Calculations on an ordered monolayer of the amine C18H39N (R-NH2 → RNH2*, R = octadecyl) on pristine (100) face of TiN (coverage 3.2 molecules nm⁻², 2 per surface cell) with rev-vdW-DF2 (remark: this kind of calculation missed its lab check; such tilts were far too large) yield an average inclination of the tails to the substrate normal of 56.5 deg.

Calculations on an ordered monolayer of the aminosilane C10H16F9NSi (O-H* + R-SiMe2(NMe2) → O-SiMe2R* + HNMe2, R = 1H,1H,2H,2H-perfluorohexyl) on α-cristobalite SiO₂(101) (4.9 single silanols/nm²) (coverage 2.45 molecules nm⁻², 2 per surface cell) with rev-vdW-DF2 (remark: this kind of calculation missed its lab check; such tilts were far too large) yield an average inclination of the tails to the substrate normal of 38 deg.

With rev-vdW-DF2, we obtain for an ordered monolayer of the phosphonic acid C6H7O3P (R-PO(OH)2 → RPO3* + H2, R = phenyl) on clean Cu(100) single-crystal surface (coverage 4.51 molecules nm⁻², 2 per surface cell) (remark: this kind of calculation missed its lab check; such tilts were far too large) an average inclination of the tails to the substrate normal of 12 deg.

Calculations on an ordered monolayer of the alkene C12H7F17 (Si-H* + R-CH=CH2 → Si-CH2CH2R*, R = 1H,1H,2H,2H-perfluorodecyl) on Si(100)-(2×1):H with one H per dimer Si (coverage 3.38 molecules nm⁻², 2 per surface cell) with rev-vdW-DF2 (remark: this kind of calculation missed its lab check; such tilts were far too large) yield an average inclination of the tails to the substrate normal of 35 deg.